r2SCAN meta-GGA run on orthorhombic Rb5SiAs3 (Pnma, no. 62) finished: r2SCAN band gap without spin-orbit coupling = 0.86 eV
r2SCAN+rVV10 run on orthorhombic ThCeCsTe6 (Amm2, no. 38) finished: net magnetization = 0.017 T, spin polarization of the density of states at the Fermi level = 75 %
r2SCAN+rVV10 shifted to the HSE06 gap run on hexagonal BiNaRbCs (P63mc, no. 186) finished: n(0) = 2.80, high-frequency dielectric constant = 7.84, optical constant n at 589 nm = 3.11, long-wavelength refractive-index anisotropy = 0.182, Δn at 589 nm = 0.227, direct absorption edge (α = 1 μm⁻¹) = 0.75 eV
r2SCAN meta-GGA run on monoclinic W2Ca2N5 (C2/m, no. 12) finished: W 5d orbital occupancy per atom = 3.7, centre of gravity of the occupied W 5d states with respect to the Fermi energy = -5.56 eV, N 2p orbital occupancy per atom = 4.3, centre of gravity of the occupied N 2p states with respect to the Fermi energy = -4.73 eV
r2SCAN meta-GGA run on HfRh5P (P4/mmm) finished: hafnium 5d density of states at the Fermi energy per eV per hafnium atom = 0.18, rhodium 4d density of states at the Fermi energy per eV per rhodium atom = 0.59, phosphorus 3p density of states at the Fermi energy per eV per phosphorus atom = 0.12
r2SCAN meta-GGA run on rhombohedral ZrSr7Si6O21 (R-3, no. 148) finished: avg. Bader vol. (Sr) = 17.7 Å³, avg. Bader vol. (Zr) = 9.9 Å³, avg. Bader vol. (Si) = 2.8 Å³, avg. Bader vol. (O) = 17.0 Å³
r2SCAN+rVV10 run on orthorhombic Tl3Se2S (Immm, no. 71) finished: Tl–S nearest-neighbor distance = 2.85 angstrom, Tl–Se nearest-neighbor distance = 2.88 angstrom
r2SCAN meta-GGA run on LiZr3Ir4 (I4/mmm) finished: avg. Bader vol. (Li) = 3.1 Å³, avg. Bader vol. (Zr) = 12.1 Å³, avg. Bader vol. (Ir) = 23.4 Å³
r2SCAN meta-GGA run on Tm5Ir3 (P4/ncc) finished: thulium 5d density of states at the Fermi energy per eV per thulium atom = 0.59, iridium 5d density of states at the Fermi energy per eV per iridium atom = 0.18
r2SCAN meta-GGA run on monoclinic Np3KO9 (Pm, no. 6) finished: enthalpy of formation = -2.98 eV atom⁻¹
r2SCAN+rVV10 run on cubic GdLiCs2I6 (Fm-3m, no. 225) finished: Cs 5p orbital occupancy per atom = 6.0, band center ε_5p − E_VBM of occupied Cs states = -7.49 eV, Gd 5d orbital occupancy per atom = 1.9, Gd 4f orbital occupancy per atom = 7.1, band center ε_4f − E_VBM of occupied Gd states = -4.54 eV, I 5p orbital occupancy per atom = 5.5
r2SCAN meta-GGA run on orthorhombic Sn3Ni2Mg3 (Cmcm, no. 63) finished: density of states at the Fermi level = 0.41 per eV per atom
r2SCAN meta-GGA run on orthorhombic Ni2SrSi (Pmmn, no. 59) finished: Ni–Si nearest-neighbor distance = 2.32 angstrom, Sr–Ni nearest-neighbor distance = 3.00 angstrom
r2SCAN+rVV10 run on Mg2Te3 (C2/c) finished: energy above the convex hull = 84 meV per atom, energy of cohesion = 2.99 eV atom⁻¹, calculated density = 4.96 g cm⁻³, formation energy with SOC = -0.749 eV atom⁻¹
r2SCAN+U+rVV10 run on RbTlVI6 (P312) finished: enthalpy of formation = -0.75 eV atom⁻¹
r2SCAN meta-GGA run on Ni5RhPt4 (P4/mmm) finished: magnitude of the Ni spin magnetic moment with spin-orbit coupling = 0.95 μ_B, magnitude of the Rh spin magnetic moment with spin-orbit coupling = 0.99 μ_B, magnitude of the Pt spin magnetic moment with spin-orbit coupling = 0.36 μ_B, net spin magnetic moment including spin–orbit interaction = 6.78 μB per formula unit